r²SCAN run on orthorhombic NbNiRhIr [Pmmm, No. 47] finished: principal EFG component Vzz at the Ir site = 11.5 ×10²¹ V/m², ηQ(Ir) = 0.54
r2SCAN + spin-orbit coupling run on orthorhombic TiFe5 [Cmmm, No. 65] finished: Ti orbital moment for magnetization along the a axis = -0.019 Bohr magnetons, Ti orbital moment for magnetization along the b axis = -0.019 Bohr magnetons
r2SCAN+rVV10 with HSE06 band edges run on Cmc21 Bi2SiO5(100) on P4/nmm WO3(001) (remark: this method missed its lab check) finished: conduction band offset ΔEc (positive if lower in WO3) = 2.22 eV
r²SCAN run on cubic Ti6IrSn [Pm-3, No. 200] finished: mean local plus induced spin moment per Ti atom = 0.29 Bohr magnetons